1. Sr(ClO2)2 (space group Cm): r2SCAN E_f -0.84 eV/atom
2. LuPbBi (space group P4/nmm): r²SCAN+rVV10 E_f -0.44 eV/atom
3. InGe2SCl (space group P3m1): vdW-DF3-opt2 E_f -0.46 eV/atom
4. Li2RhP2 (space group Cmc21): r2SCAN E_f -0.83 eV/atom
5. Li3Al (space group I4/mmm): PBEsol E_f -0.10 eV/atom
6. Nb4MoSb2Te2 (space group C2/m): r²SCAN+rVV10 E_f -0.34 eV/atom
7. SrTl2 (space group P63/mmc): r²SCAN+rVV10 E_f -0.46 eV/atom
8. CaThN2 (space group R-3m): HSE06 E_f -1.46 eV/atom
9. Li6SiAs (space group P4/mmm): r²SCAN+rVV10 E_f -0.49 eV/atom
10. Y2MgZrSb2 (space group P-4m2): r2SCAN E_f -0.86 eV/atom
11. AuAlSe2 (space group I-42d): r2SCAN E_f -0.56 eV/atom
12. ScRh4Ge2 (space group P42/mnm): r2SCAN E_f -0.64 eV/atom
13. Rb2ZnTiSe4 (space group C2): r2SCAN E_f -1.33 eV/atom
14. K2ZnSn (space group Cmcm): r²SCAN+rVV10 E_f -0.24 eV/atom
15. HfMo2O8 (space group I-4m2): r2SCAN E_f -2.42 eV/atom
16. marcasite-type FeP2 (space group Pnnm): r2SCAN E_f -0.43 eV/atom; vs experiment: formation enthalpy -42 kcal/mol, or -0.607 eV/atom (298 K)